Calculated properties

- Ca3Fe3SbSi2O14 [P321, no. 150], (10-10) face, outermost layer O, subsurface Ca: r2SCAN+U displacement of surface oxygen atoms away from the middle of the slab -0.12 Å
- InAsS3 [Cmc21], Mg on In's site, in the growth that favours it most: r2SCAN+rVV10 with HSE06 band edges formation energy (EF = Eg/2) 0.07 eV
- rhombohedral Ni3Se2 [R32], (11-20) surface, ending in Ni over 2 Ni: r2SCAN meta-GGA work function Φ 4.38 eV
- Y2MgFeC [P4/mmm, no. 123], (001) face, outermost layer Y2C, subsurface MgFe: r2SCAN meta-GGA work function Φ 2.89 eV
- vacancy-ordered double perovskite Rb2PdBr6 [Fm-3m, no. 225], (331) face, outermost layer 2 Br (out of RbBr3), subsurface RbBr (out of RbBr3) and Pd, from the bulk band edges: HSE06 hybrid DFT IP 7.18 eV
- K2MoOCl5 [Pnma, no. 62]: r2SCAN+rVV10 enthalpy of formation -1.88 eV per atom
- NbTaAs (25% Nb) [I4_1md, no. 109], random solid solution: r2SCAN meta-GGA mean Nb–As NN distance 2.62 Å, mean Ta–As NN distance 2.62 Å
- LaMg2NbN4 [Pmn2_1, no. 31], Al_Mg: r2SCAN with HSE06 band edges (remark: further charges may be stable) unpaired electron count at charge +1 0.00, unpaired electron count at charge 0 1
- Pd8In2Se [P4/mmm, no. 123], (001) face, outermost layer a half layer of Se, subsurface 2 Pd: r2SCAN meta-GGA work function Φ 5.22 eV
- Fe3SnGe [R-3m], (10-11) surface, ending in FeGe over Sn: r2SCAN meta-GGA local magnetic moment of the topmost Fe atoms 2.90 μ_B
- YPtGe [Pnma], (001) surface, ending in PtGe over Y: r2SCAN meta-GGA azimuthally averaged tensile surface stress 1.9 N/m
- TaIrSi [Pnma, no. 62], (001) face, outermost layer Ta, subsurface Si: r2SCAN meta-GGA E_surf 3.09 J/m2
- IrSbP [P2_1/c, no. 14], C_P, at the allowed chemical potentials that minimize its formation energy: r2SCAN with HSE06 band edges (remark: further charges may be stable) defect formation energy ΔHD,q (q = 0, EF = EV) 3.38 eV, defect formation energy ΔHD,q (q = -1, EF = EV) 3.39 eV
- HgZnS2 [Pmn2_1, no. 31], Ni_Zn: r2SCAN with HSE06 band edges (remark: further charges may be stable) unpaired electron count at charge +1 3, unpaired electron count at charge 0 2
- AlMo4S8 [F-43m, no. 216], (100) face, outermost layer 4 S, subsurface 2 Mo, from the bulk band edges: r2SCAN meta-GGA conduction band minimum below the vacuum level 5.00 eV
- Sr7GeN6 [Pbcn], interstitial Ge: r2SCAN with HSE06 band edges zero-phonon transition energy for hole capture by the q = +1 defect 1.32 eV, relaxation energy for hole capture in charge state +1 0.45 eV, average vibrational quantum for hole capture by a center of charge +1 50 meV, Huang–Rhys factor (lower bound) for hole capture in the +1 charge state 8.9, classical hole capture barrier from the configuration coordinate diagram (initial charge +1) 0.43 eV, emission maximum assuming radiative hole capture by a center of charge +1 0.87 eV